Computed values

Crystal; Space group; Case; Functional; Density of states within about 0.4 eV of the Fermi level [states/eV per atom]
HfSnS2Te2; P3m1; neutral S vacancy (site 1 of 4), 36-atom cell; HSE06+D3(BJ); 0.323
SnV4C2Se; P-6m2; -; HSE12; 0.229
Al7Mg2Ca3; C2/m; -; MS-B86bl; 0.398
Ta2V2C3; P-1; -; optB88-vdW; 0.498
Y8P3S4; C2/m; -; r²SCAN+SOC; 0.351
CoRhMo2; P4/mmm; -; GGA-PBEsol; 0.725
Sn2TaS4Se2; C2/m; neutral S monovacancy (next to 1 Sn and 2 Ta), 27-atom cell; HSE06+D3(BJ); 0.145
Mg7Zn; P3m1; neutral Zn vacancy, 72-atom cell; r²SCAN; 0.328
RhRuZr4; P4/mmm; neutral Zr antisite on the Rh site, 24-atom cell; HSE12s; 0.766
Sn5InNi3; P6/mmm; neutral interstitial N atom, 27-atom cell; SOGGA11; 0.531
Sn4Zn2Sr3; C2/m; -; BEEF-vdW; 0.272
MoNbTi; P3m1; W-for-Mo substitution, 1 in 9; GGA-PBEsol; 1.148
Ti2NbB4; Immm; Zr substituting for Nb, 1 in 5; HSE; 0.218
Mg8In; I4/mmm; neutral B interstitial, 27-atom cell; HSE; 0.306
Sn8AgAu4Pd3; P-3m1; -; r²SCAN; 0.350
Hf4In2ScN7; C2/m; Ge-for-In substitution, 1 in 4; DFT-LDA; 0.181